wurtzite AlN with As on 4.17% of the anion sites (stress-free, Al48N46As2 cell, lowest unconstrained path found for polarization reversal in 48 formula units) was studied in HSE06 on r²SCAN+rVV10 geometries, where its theoretical E_gap (at the transition state) equals 4.00 eV.
Within HISS, an N vacancy near the interface of HfO2 on GaN(0001) (4.1 Å into the GaN from interface 1, the Ga face, (0001), of GaN against HfO2, at a site bonded to 4 Ga) (remark: one site in one model; the same calculation in HSE06 missed its lab check) is found to have an ε(+3/+1) − E_VBM, GaN of 0.98 eV and an ε(+1/-1) − E_VBM, GaN of 3.56 eV.
The band of the antisymmetric C-H stretch of CH3 bonded to Hf (2 modes per cell) at the reacting site after the step O-H* + Hf(MeCp)2Me(OMe) → O-Hf(MeCp)Me(OMe)* + MeCpH on Q³ α-cristobalite SiO2(101) surface (4.9 SiOH nm⁻²) (cell area 1.6 nm²) was studied in r²SCAN+rVV10 (remark: such values missed their lab check in r2SCAN+rVV10; the product may have lower forms), where its lowest harmonic frequency in the band equals 3066 1/cm and its highest harmonic frequency in the band equals 3078 1/cm.
Within r2SCAN, an ordered alloy with Pd on 1 of 16 Cu sites in Cu (space group Fm-3m) (neutral Cu15Pd cell of symmetry Im-3m, in tension along [110], other stresses relaxed) is found to have a [001] lateral strain at a longitudinal tensile strain of 1% of -0.8 %, a [001] lateral strain at a longitudinal tensile strain of 2.5% of -2.1 %, a [001] lateral strain at a longitudinal tensile strain of 5% of -4.3 %, a [001] lateral strain at a longitudinal tensile strain of 6.2% of -5.6 %, a [001] lateral strain at a longitudinal tensile strain of 7.5% of -6.9 % and a [001] lateral strain at a longitudinal tensile strain of 8.8% of -8.2 %.
A gain peak (mostly the O-H stretch of hydrogen-bonded OH bonded to Ga and In) in the infrared difference spectrum (after less before, reacting groups only, field normal to the surface, 20 cm-1 line width) of the step O-H* + O-MoO2Cl* → (O)2MoO2* + HCl (earlier: MoO2Cl2 binds at O-H and loses Cl as HCl) on amorphous InGaZnO4 slab bearing 6.9 OH per square nanometer of surface (cell area 1.2 nm²) was studied in r²SCAN+rVV10 (remark: such values missed their lab check in r2SCAN+rVV10; one small patch, and a learned potential made the glass; the product may have lower forms), where its ν̃_harm equals 3470 1/cm.
hexagonal B2Hf (space group P6/mmm, #191) (AlB2-type, (0001)[2-1-10] shear, other stress components relaxed) was studied in RPBE, where its τ_true(γ = 1.4%) equals 3.48 GPa, its τ_true(γ = 3.5%) equals 8.63 GPa, its τ_true(γ = 7%) equals 16.8 GPa, its τ_true(γ = 10.5%) equals 24.1 GPa, its τ_true(γ = 14%) equals 30.2 GPa and its τ_true(γ = 17.5%) equals 34.9 GPa.
Within ωB97M(2) with measured sublimation enthalpies, the reaction Ru(acac)2(CO)2(g) + 2 Al(CH3)3(g) → Ru(s) + 2 Al(acac)(CH3)2(g) + CH3CCH(g) + HCHO(g) + 1/2 O2(g) (acac: acetylacetonate) (remark: the same calculation in ωB97M-V missed its lab check) is found to have a reaction enthalpy at 298 K of 0.64 eV.
Within PBEsol on r²SCAN+rVV10 geometries, a shorted capacitor of polar (Pca21) Hf0.5Zr0.5O2 (001) between Ti-ended TiN(111) electrodes (8 cation planes thick, ordered alloy, at -1% biaxial strain, rock-salt TiN strained to fit the film, abrupt single-domain model, polarization counted from cubic fluorite) (remark: the same calculation in r2SCAN+rVV10 missed its lab check; includes any change in the interface's bonding) is found to have a ΔΦB for electrons (P away from electrode − P toward electrode) of -0.05 eV.
(0001)-oriented wurtzite Zn0.67Mg0.33O between shorted (111)-oriented copper electrodes (single-domain film of 8 cation layers, minority cations ordered in zigzag chains, sharp interfaces, fcc Cu electrodes strained to the film lattice) was studied in r²SCAN+rVV10 (remark: the same calculation in HSE06 missed its lab check; a band edge is near the Fermi level in r2SCAN+rVV10, so carriers may spill into the film), where its electron injection barrier at the electrode from which the polarization points away equals 0.21 eV, its Schottky barrier for electrons ΦBn (P toward the contact) equals 0.51 eV, its hole barrier height for polarization directed away from the interface equals 1.93 eV and its EF − EV at the interface that the polarisation points towards equals 1.62 eV.
the three-pulse thermal ALD process for Ti5Si3 with TiI4 first, SiHCl3 second and H2 third on Si- and Ti-co-terminated Ti5Si3(0001) (doses: 10 Pa for 2 s then 100 Pa for 10 s then 100 Pa for 10 s, with 5 s purges) was studied in a mean-field microkinetic model on optB88-vdW//rev-vdW-DF2 (worse than guessing on published processes) (remark: this model missed its lab check; some by-products' volatility is assumed; etching; that may be false, as this functional puts deposition too far uphill; the amount may depend on the film's assumed reach), where its net areal density of Si atoms added per cycle at 300 °C equals -5.6 atoms/nm², its net areal density of Ti atoms added per cycle at 300 °C equals -9.4 atoms/nm², its net areal density of Si atoms added per cycle at 400 °C equals -5.6 atoms/nm² and its net areal density of Ti atoms added per cycle at 400 °C equals -9.4 atoms/nm².
diffusion of the pair of substitutional Ta and a vacancy on Al sites along the Σ5 (210)[001] symmetric tilt grain boundary in L12 Al3Sc was studied in RPBE (remark: not checked against measurements), where its migration barrier along [001] equals 0.89 eV, its migration barrier along [1-20] equals 1.49 eV, its excess migration barrier over bulk for the easiest direction equals -0.63 eV and its migration barrier in the easiest direction minus the bulk's, plus the segregation energy equals -1.76 eV.
The silicon-vacancy pair (Si_As–Vac_As) in cubic AsGa (charge -1, spin 1/2, about C1 symmetry, nucleus: Ga with 3 As at 2.48 to 2.49 Å, with the most spin) was studied in r²SCAN on HSE06 geometries (remark: this charge is never the stable one), where its net unpaired spin inside the atomic Voronoi polyhedron equals 0.398 electrons.